First-principles data

Q: What does r²SCAN give for amorphous As22Se49S29 (remark: a learned potential made the glass)?
A: The static dielectric constant is 8.33.

Q: What does r2SCAN+rVV10 give for amorphous Sb26Si18Te42Se14 (remark: a learned potential made the glass)?
A: The mass density is 4.947 g/cm³, the elastic modulus (E) is 19.7 GPa, the average coordination number is 2.69, the bond length (mean) is 2.654 Å and the formation energy per atom is -0.0528 eV atom⁻¹.

Q: What does r2SCAN with HSE06's shift give for a-GeSiSe (atomic ratio Ge:Si:Se = 33:17:50) (remark: a learned potential made the glass; this method failed a lab check: Tauc gap, between like materials)?
A: The computed optical gap E_opt from Tauc extrapolation is 1.30 eV.

Q: What does r2SCAN+rVV10 give for a-SbTeSe (atomic ratio Sb:Te:Se = 40:15:45) (remark: a learned potential made the glass)?
A: The mass density is 5.383 g/cm³, the elastic modulus (E) is 19.1 GPa, the average coordination number is 2.59, the bond length (mean) is 2.713 Å and the formation energy per atom is -0.141 eV atom⁻¹.